Computed values

transition-state theory on optB88-vdW//r2SCAN+rVV10 gives HfCl4 adsorbed on a full inhibitor layer of ethanol (bound by EtOH → C2H5O* + ½ H2; 5.9 per nm²) on clean (110) surface of molybdenum (1.54 nm² supercell, gas pressure 10 Pa) (remark: not checked against measurements; with estimated vibrations) a log10 of the equilibrium fractional coverage by the intact molecule at 250 °C, ignoring reactions of -7.8. HSE06 on r2SCAN geometries predicts that an O atom (bonded to 3 In; 2.73 Å from the defect) at an O vacancy holding one H (charge +1; as H on metal; the missing O was bonded to 3 In; nearest metals In at 2.1 Å, In at 2.3 Å, In at 2.5 Å, In at 3.1 Å and In at 3.2 Å) in non-crystalline In-Zn oxide of metal composition In:Zn = 5:1 (remark: such values missed their lab check; a learned potential made the glass) has a ¹⁷O quadrupole coupling C_Q (eQV_zz/h) of 4.23 MHz. r2SCAN+SOC + Boltzmann transport with a constant mean free path gives LaRu4P12 (Im-3) (r2SCAN structure) (remark: the same calculation in r2SCAN missed its lab check) an apparent carrier conc. n<sub>Hall</sub> at 295 K (from magnitude of avg. R<sub>H</sub>) of 3.66 ×10²² cm⁻³ and a Hall mobility at 295 K divided by the mean free path in nm of 0.337 cm²/Vs. PBEsol gives GaAs (F-43m) (in shear on (110) along [1-10], other stresses relaxed) (remark: not checked against measurements; another distortion may set in much earlier) an engineering shear strain at peak shear stress of 28 %. r2SCAN predicts that a H<sub>i</sub>-C<sub>Si</sub> pair in beta-silicon nitride (charge -1, Cs symmetry, local vibrational mode: the 4th highest of 4 found about its light atoms, in a phonon gap) (remark: the defect has a further local mode, which wasn't calculated; may lie within the host's longitudinal optical band) has a modal KE fraction (N neighbour, 1.48 Å from defect C) of 0.22, a kinetic energy distribution (KED) fraction for the C atom in the defect of 0.16, a fractional contribution of a nearby silicon atom to the kinetic energy of the mode (greater of 2 such contributions) of 0.12, a fraction of the mode's kinetic energy on a nearby Si atom (smaller contribution of 2 such atoms) of 0.11, a modal KE fraction (N neighbour, 1.54 Å from defect C) of 0.05 and a modal KE fraction (N neighbour, 1.55 Å from defect C) of 0.05. r2SCAN gives a recoiling O atom in HfO2 (monoclinic baddeleyite structure, axes a < b < c, β = 99°, bonded to 4 Hf, 192-atom cell at 0 K, kicked along [0.17 -1 0.28], 30° from pointing at a bonded neighbour, on a line that passes 1.1 Å from the Hf atom 1.9 Å ahead, one trajectory after a recoil of 35.7 eV) (remark: not checked against measurements) a highest potential energy of any trajectory frame, referenced to the ideal crystal of 24.08 eV. PBEsol on r2SCAN+rVV10 geometries gives anatase TiO2 with 1 Gd for Ti and 1 Ta for Ti in 8 formula units (lowest arrangement found, stress-free, space group P1, the ideal anatase cell's axes a ≤ b) (remark: this method missed its lab check) an optical dielectric constant along the a axis of 6.14, an ion-clamped dielectric constant along b of 5.96 and a high-frequency relative permittivity parallel to the c axis of 5.45. DD-RSH-CAM gives the point defect Pb<sub>Al</sub> in wurtzite aluminum nitride (P6<sub>3</sub>mc) a nearest-neighbor Pb-N distance (charge state +1) of 2.09 Å, an off-center displacement of Pb (charge state +1) of 0.01 Å, a nearest-neighbor Pb-N distance (charge state 0) of 2.20 Å, an off-center displacement of Pb (charge state 0) of 0.05 Å, a nearest-neighbor Pb-N distance (charge state -1) of 2.25 Å and an off-center displacement of Pb (charge state -1) of 0.13 Å. PBEsol on r2SCAN+rVV10 geometries gives the Zr-for-Nb substitution at a (11-20)-plane 180° domain wall in the R3c phase of LiNbO<sub>3</sub> (Y-type wall, q = -1, defect at (0, 0, 0) in the rhombohedral cell of the paraelectric parent, 82 Å² of wall per defect) (remark: not checked against measurements; uncorrected for its images' field, which can attract the wall) an energy barrier for the domain wall to step through the defect in the easier direction of 0.107 eV, an E<sub>b</sub> (wall step through the defect, harder direction) of 0.107 eV, an overall DW propagation barrier across the defect site (easier direction) of 0.230 eV and an overall activation energy for the domain wall to cross the defect, harder direction of 0.232 eV. r2SCAN+rVV10//rev-vdW-DF2 predicts that the surface reaction Al(CH<sub>3</sub>)<sub>2</sub>Cl_ads → Al(CH<sub>3</sub>)<sub>2</sub>_ads + Cl_ads on single-crystal W(110) (remark: this method puts whole depositions too far uphill) has a surface reaction energy ΔE, each adsorbate in its own cell of -0.41 eV. r2SCAN gives an O atom (bonded to 2 In, 1 Ga and 1 Zn; 3.48 Å from the defect) at an O vacancy (charge 0; the missing O was bonded to 3 In; nearest metals In at 1.9 Å, In at 2.0 Å, In at 3.0 Å, Zn at 3.3 Å and In at 3.6 Å) in low-density amorphous structure of InGaZnO<sub>4</sub> at 4.75 grams per cubic centimetre (remark: not checked against measurements; a learned potential made the glass; with the core hole its sign may differ) an O 1s XPS binding energy shift (initial-state approximation) referenced to the mean of all O sites in the defect-free film of 0.30 eV and an initial-state O 1s core-level binding energy shift relative to the same atom in the defect-free structure of -0.26 eV. ωB97X-D3(BJ) gives gaseous HfF3 (name: hafnium trifluoride) a zero-point vibrational energy (ZPVE) of 0.140 eV.